Simulation summary

Q: What does PBEsol give for monoclinic AgAuPd2 (#10)?
A: The density of states within about 0.4 eV of the Fermi level is 0.567 states/eV per atom.

Task: estimate the HSE06 result for the (11-20) surface of MgCdS2 (P3m1) (4.1 Å film).
Answer: ionization energy 7.14 eV

Task: estimate the MACE-MPA-0+D3(BJ) (machine-learned potential) result for rhombohedral Al3InO6 (#146).
Answer: bulk modulus 212 GPa

Q: What does SevenNet-0 (machine-learned potential) give for the (010) surface of Ti5CN4 (Immm) (6.4 Å film)?
A: The surface energy is 1.47 J/m2.

Q: What does r²SCAN+SOC give for monoclinic Ta2Zr3C5 (#12)?
A: The density of states within about 0.4 eV of the Fermi level is 0.257 states/eV per atom.

Task: estimate the LDA result for the neutral phosphorus vacancy (V_P) in cubic In4AsP3 (#215) (32-site supercell) (remark: doubtful).
Answer: net spin moment of the cell 0.000 μB and largest spin moment on one atom 0.000 μB

Task: estimate the HSE06@PBE result for the (0001) surface of quartz (silica) (#154) (d_slab = 12.7 Å).
Answer: calculated band gap 5.72 eV
When bulk SiO2 (quartz, P3121) is measured, the band gap is 9.0 eV (approximate).

Task: estimate the PBE0@PBE result for a B1 potassium fluoride(001) slab (d_slab = 13.5 Å).
Answer: calculated band gap 7.78 eV
Experiment gives bulk KF (rocksalt, Fm-3m) a band gap of 10.7 eV.

Q: What does r2SCAN give for orthorhombic Al2TaTi (#47)?
A: The density of states within about 0.2 eV of the Fermi level is 0.543 states/eV per atom and the mean Fermi velocity is 4.648 10⁵ m/s.

Q: What does PBE give for a (110) slab of aluminum antimonide (with a thickness of about 13 Å)?
A: The electron affinity is 4.19 eV.

Task: estimate the PBE result for the (010) surface of Sr2HfO4 (Pbam) (10.3 Å film).
Answer: mean distance to the nearest neighbour 2.187 Å, distance between the film's outermost nuclei 8.790 Å and shortest distance between two atoms 2.047 Å

Q: What does r2SCAN give for a (100) slab of Ti2Hf (around 7 Å thick, {111} surface in the parent cubic setting, substitutional Nb on the outermost Ti sites)?
A: The density of states within about 0.2 eV of the Fermi level is 1.416 states/eV per atom.